Computed values

At the TM level, β-PdCu (biaxially strained by -1% in the (111) plane) shows an average DOS within approximately ±0.2 eV of the Fermi level of 0.931 states/eV per atom, an average vF of 3.199 10⁵ m/s, an E_strain of 3.491 meV/atom and a mean biaxial stress (tension positive) of -3.841 GPa.
At the r²SCAN+rVV10 level, TiCoSi [P4/nmm] shows an average DOS within approximately ±0.2 eV of the Fermi level of 0.743 states/eV per atom.
According to LDA (VWN), HfTiSe2Te2 [P2/m, No. 10] (uniaxial [010] strain of -2%) has an average DOS within approximately ±0.2 eV of the Fermi level of 0.325 states/eV per atom.
At the HSE06 level, HfTiZn4 [Pmmm, No. 47] shows an average DOS within approximately ±0.2 eV of the Fermi level of 0.500 states/eV per atom.
At the optB88-vdW level, BaAgInSn2 [Imm2, No. 44] shows an average DOS within approximately ±0.2 eV of the Fermi level of 0.361 states/eV per atom.
According to r²SCAN+SOC, Sn2PbSi [P3m1] (at 3 GPa) has an average DOS within approximately ±0.2 eV of the Fermi level of 0.161 states/eV per atom.
According to r²SCAN, MoRhCu [Imm2, No. 44] has an average DOS within approximately ±0.2 eV of the Fermi level of 0.616 states/eV per atom, an average vF of 4.683 10⁵ m/s, a direction-averaged Drude plasma frequency of 5.520 eV and an orientationally averaged ρλ figure of merit of 8.919 10⁻¹⁶ Ω m².
According to PBEsol, IrCu2Al4 [Cmmm, No. 65] has an average DOS within approximately ±0.2 eV of the Fermi level of 0.238 states/eV per atom, a modulus of rigidity (Hill average) of 88.04 GPa, an isotropic Young's modulus in the Voigt–Reuss–Hill (VRH) scheme of 220.2 GPa, a Poisson's ratio (Voigt–Reuss–Hill average) of 0.251, a speed of sound (longitudinal, polycrystalline) of 6.102 km/s and a shear sound speed (polycrystalline) of 3.519 km/s.
According to r²SCAN, Co4Ti3Ni [Im-3m, No. 229] has an average DOS within approximately ±0.2 eV of the Fermi level of 0.797 states/eV per atom, a DOS spin polarization near EF of 7.06 % and a maximum local spin moment of 1.200 μ_B.
At the r²SCAN+rVV10+SOC level, TiSeTe [C2/m, No. 12] shows an average DOS within approximately ±0.2 eV of the Fermi level of 0.297 states/eV per atom.
At the TM level, InGa2Si [Pmmm, No. 47] (remark: doubtful: the k-mesh, or the interpolation on it, may be too coarse) shows an average DOS within approximately ±0.2 eV of the Fermi level of 0.427 states/eV per atom and an average vF of 9.460 10⁵ m/s.
At the r²SCAN level, VFeCoGe [F-43m, No. 216] shows an average DOS within approximately ±0.2 eV of the Fermi level of 0.322 states/eV per atom, an average vF of 2.443 10⁵ m/s, a DOS spin polarization near EF of 80.45 % and a maximum local spin moment of 1.212 μ_B.
At the r²SCAN level, TaVSn [Imma, No. 74] (in the unit cell of TaVGa) shows an average DOS within approximately ±0.2 eV of the Fermi level of 0.629 states/eV per atom.
According to r²SCAN, VCoSb [F-43m, No. 216] (under 2.5 GPa) (remark: doubtful) has an average DOS within approximately ±0.2 eV of the Fermi level of 1.004 states/eV per atom, an average vF of 1.214 10⁵ m/s, a DOS spin polarization near EF of 99.06 % and a maximum local spin moment of 1.565 μ_B.
According to HSE06, Zr3CuZn2 [P4/mmm, No. 123] (in the unit cell of Ti3CuZn2) has an average DOS within approximately ±0.2 eV of the Fermi level of 0.582 states/eV per atom.
At the HSEsol level, Pt2Al3 [I4/mmm] (on the lattice of Ru2Al3) shows an average DOS within approximately ±0.2 eV of the Fermi level of 0.193 states/eV per atom.
According to rev-vdW-DF2, Hf2S [P63/mmc, No. 194] (biaxially strained by +1.5% in the (0001) plane) has an average DOS within approximately ±0.2 eV of the Fermi level of 0.415 states/eV per atom, an E_strain of 5.618 meV/atom and a mean biaxial stress (tension positive) of 3.259 GPa.
At the GFN1-xTB (tight binding) level, SnGe7C2 [I-4m2, No. 119] (biaxially strained by +2% in the (100) plane) shows an average DOS within approximately ±0.2 eV of the Fermi level of 0.202 states/eV per atom, an E_strain of 3.672 meV/atom and a mean biaxial stress (tension positive) of 1.962 GPa.
According to PBEsol, Zr4Cd [I4/mmm] has an average DOS within approximately ±0.2 eV of the Fermi level of 0.886 states/eV per atom, a modulus of rigidity (Hill average) of 38.12 GPa, an isotropic Young's modulus in the Voigt–Reuss–Hill (VRH) scheme of 101.0 GPa, a C11 of 152.4 GPa, a C12 of 49.07 GPa and a C13 of 82.76 GPa.
At the LDA level, ScRh2Ag [P4/mmm, No. 123] shows an average DOS within approximately ±0.2 eV of the Fermi level of 1.173 states/eV per atom and an average vF of 3.068 10⁵ m/s.
According to r²SCAN+D3(BJ), CuAl2Se4 [I-42m, No. 121] has an average DOS within approximately ±0.2 eV of the Fermi level of 0.572 states/eV per atom.
At the PBEsol level, Ga3AsBi2 [P3m1, No. 156] shows an average DOS within approximately ±0.2 eV of the Fermi level of 0.124 states/eV per atom.
At the MS0 level, HfPt4 [I4/m, No. 87] (in the unit cell of VPt4) shows an average DOS within approximately ±0.2 eV of the Fermi level of 0.942 states/eV per atom.
According to r²SCAN+D3(BJ), Ta2CSe2 [R-3m, No. 166] has an average DOS within approximately ±0.2 eV of the Fermi level of 0.181 states/eV per atom.